amorphous indium gallium oxide (In:Ga = 1:1) with self-trapped holes forming a peroxide defect of charge +2, on atoms within a few Å of an O site at the top of the valence band, originally bonded to Ga at 1.85 Å, In at 2.02 Å, In at 2.22 Å by DD-PBE0 (remark: a learned potential made the glass; not checked against measurements, and a related check on crystals missed; a single hole may be bound too weakly; one site in one model) → effective correlation energy U -1.31 eV
an O vacancy near the interface of amorphous HfO2 on amorphous InGa3Zn2O8, 1.0 Å into the amorphous HfO2 from interface 1, at a site bonded to 3 Hf by HISS (remark: one site in one model; shallow levels aren't counted; includes a wider rearrangement of the stack; a lower structure may be missing) → stable charge across the gap of amorphous InGa3Zn2O8 2 e
CCCCC(ads) → CCC(ads) + C2(ads) on mixed-terminated (Al/Rh) RhAl(110) by optB88-vdW//rev-vdW-DF2 (remark: the same calculation in rev-vdW-DF2 missed its lab check) → activation barrier from the adsorbed reactant 1.79 eV
reaction CCCC* → 2 C2* on Al-terminated γ-TiAl(110) by harmonic transition-state theory on r²SCAN+rVV10//rev-vdW-DF2 (remark: the same calculation in rev-vdW-DF2 missed its lab check on barriers; the slab's lower magnetic state isn't used) → log10 of the forward rate constant in s⁻¹ (200 °C) 4.7, log10 of the forward rate constant in s⁻¹ (300 °C) 6.3, log10 of the forward rate constant in s⁻¹ (400 °C) 7.3, log10 of the backward rate constant in s⁻¹ (300 °C, per site at unit coverages) 6.7
wurtzite AlN with 12.5% Be and 12.5% Hf on the cation sublattice, stress-free, one quasi-random Al36Be6Hf6N48 cell by r²SCAN+rVV10 → longitudinal sound speed along c at open circuit 8.45 km/s
gas-phase ligand exchange Pt(MeCp)(CH3)3 + SiH2Cl2 → PtH(MeCp)(CH3)2 + SiHCl2CH3 by r²SCAN-D4//ωB97X-D3(BJ) (remark: not checked against measurements; part of the path wasn't followed, so the barrier may be higher) → activation enthalpy at 298 K (from separated reactants, singlet path) 120.8 kJ/mol
loss of H⁺ from [Sr(H₂PO₄)(H₂O)₇]⁺ to give [Sr(HPO₄)(H₂O)₇] in water, ligand, in any protonation state: phosphate by ωB97M-V/SMD//B3LYP-D4 with no outer waters and a literature proton hydration energy (remark: this method missed its lab check; the method's mean absolute error on like measurements is 4.1 log units) → pKa at 25 °C 6.1, standard Gibbs energy of reaction at 25 °C 34.6 kJ/mol
solid Ni(C4H11NO)(acac)2 (C4H11NO has SMILES CN(C)CCO), molecular crystal, space group P-1, 2 formula units per primitive cell by rev-vdW-DF2 (remark: this method missed its lab check on differences between like compounds; probably too high, as the crystal has no thermal expansion or disorder) → sublimation entropy at 298 K and 1 bar 277 J/(mol K)
AlHCl* → AlCl* + H* on the Al-terminated Al₃Ta(110) surface by r²SCAN+rVV10//rev-vdW-DF2 (remark: the same calculation in rev-vdW-DF2 missed its lab check; the top lies below the separated reactants or products) → activation barrier from the adsorbed reactant 0.68 eV
Hf-doped ZnO (P63mc, 6.25% of Zn sites substituted, 2.6×10²¹ cm⁻³), periodic array of neutral dopants, at the undoped r2SCAN lattice, no spin-orbit coupling by LAK on r²SCAN geometries (remark: the same calculation in HSE06 missed its lab check) → calculated change in the band gap (undoped host with as many electrons in jellium) -0.065 eV, rise of the absorption edge (undoped host with as many electrons in jellium) 2.681 eV, optical effective mass (undoped host with as many electrons in jellium) 0.695 m_e, unscreened plasma energy (undoped host with as many electrons in jellium) 3.24 eV
first intermediate in the aqueous cleavage of the Si-N bond of Si(NH2)2(OH)-NHSiH3 (a cluster model of silicon nitride) by water (helped by H2PO4⁻), 3 further explicit waters, etchant at 1 mol/L, associative path; at this point: adduct by ωB97M-V/SMD//B3LYP-D4 → Si-N Wiberg bond order (bond to the leaving group) 0.75, intrinsic atomic orbital charge on the central Si 1.76 e, intrinsic atomic orbital charge on the leaving N -1.18 e
gaseous WSCl, name: chlorosulfidotungsten by ωB97M-V//ωB97X-D3(BJ) (remark: the doublet is spin-contaminated, so the true gap may differ much) → electronic energy of the doublet relative to the quartet 0.43 eV
atomic Al adsorbate/Rh(111) system by rev-vdW-DF2 → shortest bond from adsorbate Al to surface Rh 2.42 Å
amorphous In-Ga-Zn-O (In:Ga:Zn = 5:1:3), 13 O atoms (those within 4 Å of the defect) at an O vacancy (charge 0; the missing O was bonded to 2 In, 1 Ga and 1 Zn; nearest metals In at 1.6 Å, In at 2.0 Å, Zn at 2.5 Å, Ga at 2.8 Å and Zn at 3.6 Å) by r²SCAN (remark: not checked against measurements; a learned potential made the glass) → mean initial-state O 1s binding-energy shift (relative to the same atoms without the defect) -0.01 eV
transition state of the gas-phase oxidative addition Rh(acac)(CO) + CH3CH2I → Rh(C2H5)(acac)I(CO), singlet path; acac: acetylacetonate by ωB97X-D3(BJ) → magnitude of the imaginary frequency 289 cm-1, total Hirshfeld charge on the first reactant's atoms -0.07 e
zircon-type ZrSiO₄, lithium in an interstitial position by DD-RSH-CAM (remark: a lower state may be missing; this method missed its lab check) → transition level above valence band (+1/0) 6.66 eV, transition level below conduction band (+1/0) 1.32 eV